Computed values

Sr2Y3Te6 in C2/m by r2SCAN+rVV10 -> mean Bader charge (Sr) 1.45 e, mean Bader charge (Y) 1.81 e, mean Bader charge (Te) -1.39 e
Y₂PdSn in #38 by DFT (r2SCAN) -> nearest neighbours (Pd–Sn) 2.89 Å, nearest neighbours (Y–Pd) 3.04 Å
Pd6AuIn8 in R-3 by DFT (r2SCAN) -> states at Fermi level with spin-orbit coupling 0.38 per eV per atom
Pt₅S₄ in #14 by hybrid DFT (HSE06) -> computed band gap 0.0 eV
monoclinic lutetium oxide by r2SCAN+SOC -> valence spin splitting 0.00 meV, valence spin splitting coefficient α 0.00 eV Å, conduction spin splitting 0.00 meV, conduction spin splitting coefficient α 0.00 eV Å
NaLaSeS in R3m by r2SCAN+rVV10 -> energy of formation -2.1 eV per atom
MgCu₃Zn₃ in #176 by DFT (r2SCAN) -> reflectance (450 nm) 54 %, reflectance (550 nm) 52 %, reflectance (633 nm) 81 %, reflectance (650 nm) 82 %
PdPt5Se12 in C2/m by r2SCAN+rVV10 -> volume 22 Å³ per atom
BaZrMoN4 in P21/m by DFT (r2SCAN) -> hole mass (along b) 0.63 m_e, hole mass (at 10° from [10−1]) 7.8 m_e, hole mass (at 5° from [101]) 31 m_e
La2Zr3Zn2 in R3m by DFT (r2SCAN) -> energy of formation -0.1 eV per atom
Ba(IO₃)₂ (barium iodate) in #15 by DFT (r2SCAN) -> volume 19 Å³ per atom
BiNiIrO₆ in #102 by r2SCAN+U -> electrons per atom (filled shells, Bi 6s) 1.2, band centre from the valence band top (filled shells, Bi 6s) -9.26 eV, electrons per atom (filled shells, Bi 6p) 1.1, band centre from the valence band top (filled shells, Bi 6p) -5.04 eV, electrons per atom (filled shells, Ni 3d) 8.1, band centre from the valence band top (filled shells, Ni 3d) -2.97 eV